CaPtPd₂ (P4/mmm, #123)
functional: DFT-HSE06
elastic constant C13: 101.4 GPa
elastic constant C33: 152.0 GPa
elastic constant C44: 67.09 GPa
Poisson's ratio (Hill average): 0.332
longitudinal speed of sound in a polycrystal: 4.051 km/s
transverse speed of sound in a polycrystal: 2.032 km/s

Mn₅Pd (P3̄m1, #164)
functional: DFT-r2SCAN
remark: doubtful
volume: 11.3 Å³ per atom

Zr₂V₂Ge₃ (C2/m, #12)
functional: N12
density of states within about 0.2 eV of the Fermi level: 0.558 states/eV per atom

FeRuPd₂ (P3m1, #156)
functional: v2-sregTM
net magnetic moment: 0.54 μB per atom

ScAlTe3 (Cmc21)
functional: rev-vdW-DF2
calculated smallest direct gap: 0.586 eV

Fe₇Ga (I4/mmm, #139)
functional: BLYP
calculated band gap: 0.00 eV

Ti₂MoSe₂Te₄ (P3m1, #156)
functional: r2SCAN+rVV10
density of states within about 0.2 eV of the Fermi level: 0.245 states/eV per atom

Ba₂AuO₂I (R3̄m, #166)
functional: DFT-HSE06
calculated band gap: 3.47 eV